| Formula | Case | Theory | Remark | O K-edge onset energy (σ = 0.25 Mb) [eV] | Center of gravity of the O K-edge absorption from 528 to 548 eV [eV] | Energy position of peak 1 of 2 in the O K-edge X-ray absorption near-edge structure [eV] | E_peak (O K-edge XAS, 2nd of 2 peaks) [eV] |
|---|---|---|---|---|---|---|---|
| amorphous InGaZnO4 | O atom (neighbours Ga at 1.84 Å (which has 4 O), In at 2.06 Å (4 O), In at 2.22 Å (6 O); 2.46 Å from the defect) at an O vacancy (charge +2; the missing O was bonded to 2 In and 1 Ga; nearest metals Ga at 2.1 Å, In at 2.5 Å, In at 2.5 Å, Ga at 2.6 Å and Ga at 3.3 Å), broadened by 1 eV, energy scale aligned to the experimental peak of ZnO | r2SCAN with a full core hole | such values missed their lab check; a learned potential made the glass | 531.62 | 538.14 | 535.4 | 540.4 |